formula, system, method, remark, result
a-SiO2 (4.1 OH/nm²), "band of the Si-O stretch of OH bonded to Si (mixed with the motion of the slab's own bonds; symmetric Si-O stretch of OH bonded to Si; the lower in wavenumber of 2 such; one mode per cell) at the reacting site after the step O-H* + SiMe3Cl → O-SiMe3* + HCl, cell area 1.5 nm²", DFT (PBEsol), "not checked against measurements; one small patch, and a learned potential made the glass; the product may have lower forms; rough, from few k-points", "absolute IR intensity A per cell (E ∥ surface, both directions summed) 57 km/mol"
β-Si3N4(0001) with 6.0 NH2 and 6.0 NH per nm², "band of the antisymmetric C-H stretch of CH3 bonded to N (2 modes per cell) at the reacting site after the step N-H* + SiMe2(NMe2)2 → N-SiMe2(NMe2)* + HNMe2, 1.5 nm² cell", DFT (PBEsol), not checked against measurements; the product may have lower forms, absolute IR intensity A per cell (E-field perpendicular to the surface) 2.5 km/mol
2×1-reconstructed (100) face of silicon with one hydrogen atom chemisorbed on every dimer atom, "band of the antisymmetric C-H stretch of CH3 bonded to Si (6 modes per cell) at the reacting site after the step Si-H* + SiMe3(NMe2) → Si-SiMe3* + HNMe2, cell area 1.2 nm²", DFT (PBEsol), "not checked against measurements; the product may have lower forms; rough, from few k-points", "absolute IR intensity A per cell (E ∥ surface, both directions summed) 13 km/mol"
"hydroxylated monoclinic HfO2(-111), with 2.3 terminal OH and 2.3 bridging OH per nm²", "band of the symmetric C-H stretch of CH3 bonded to Si (the lower in wavenumber of 2 such; one mode per cell) at the reacting site after the step O-H* + SiMe2(NMe2)2 → O-SiMe2(NMe2)* + HNMe2, 1.3 nm² cell", rev-vdW-DF2, not checked against measurements; the product may have lower forms, absolute IR intensity A per cell (E-field perpendicular to the surface) 1.1 km/mol